First-principles data

With r2SCAN+rVV10, we obtain for the reaction Zr(NMe2)4 → Zr(NMe2)3* + NMe2* (Zr(NMe2)4 = tetrakis(dimethylamido)zirconium) at a full inhibitor layer of aniline (bound by aniline + OH* → C6H6N* + H2O; 2.3 per nm²), less one molecule per cell, on hydroxylated (-111) surface of monoclinic ZrO2, with 4.5 bridging OH groups per nm² (in-plane cell area 1.33 nm²) a reacting Zr-O distance at the transition state of 2.08 Å, a shorter reacting N–Zr bond distance at the saddle point of 2.47 Å and a longer of the two reacting N-Zr distances at the TS of 2.75 Å.